Simulation summary

formula & space group & case & functional & result \\
\hline
Nb$_8$AsP$_7$ & C2, No. 5 & -0.75% biaxial strain in the (001) plane & DFT (PBE) & longest Nb–X distance (X = first-shell neighbor) 2.607 Å; perpendicular strain ε$_⊥$ along the (001) normal 0.321 % \\
NbWO$_4$ & Cmmm, No. 65 & +2% biaxial strain in the (001) plane & DFT (PBE) & longest Nb–X distance (X = first-shell neighbor) 2.108 Å; perpendicular strain ε$_⊥$ along the (001) normal -1.332 % \\
TaNb$_2$Se$_6$ & C2/m, No. 12 & -1.5% biaxial strain in the (001) plane & PBE+D3(BJ) & longest Nb–X distance (X = first-shell neighbor) 2.648 Å; perpendicular strain ε$_⊥$ along the (001) normal 0.857 % \\
Y2TaNbO8 & C2 & +1.5% biaxial strain in the (010) plane & DFT (PBE) & longest Nb–X distance (X = first-shell neighbor) 1.940 Å; perpendicular strain ε$_⊥$ along the (010) normal -1.068 % \\